Calculations on the 12 O atoms (those within 4 Å of the defect) at an O vacancy (charge 0; the missing O was bonded to 2 In and 1 Ga; nearest metals Ga at 1.6 Å, In at 1.8 Å, In at 2.4 Å, Ga at 3.3 Å and Zn at 3.4 Å) in amorphous InGaZnO₄ generated with a cooling rate of 3 K/ps with DFT-r2SCAN (remark: not checked against measurements; a learned potential made the glass) yield an initial-state ⟨EB(defect) − EB(no defect)⟩ for the O 1s level of the same atoms of -0.07 eV.